DFT results

* WC-type niobium mononitride, biaxially strained by +1.5% in the (0001) plane: LAK density of states N(E) averaged over approximately EF ± 0.2 eV 0.074 states/eV per atom
* ε-Au3In: GGA-PBEsol density of states N(E) averaged over approximately EF ± 0.2 eV 0.308 states/eV per atom
* TaSe2 (tantalum(IV) selenide), sheet, -2% in-plane uniaxial strain perpendicular to the shortest lattice vector: GGA-PBEsol density of states N(E) averaged over approximately EF ± 0.2 eV 0.788 states/eV per atom, E(ε) − E(0) 3.658 meV atom⁻¹, uniaxial membrane stress (negative in compression) -1.765 N/m
* TiCoNiSi6 (I4mm), at 6 GPa: GGA-PBE density of states N(E) averaged over approximately EF ± 0.2 eV 0.321 states/eV per atom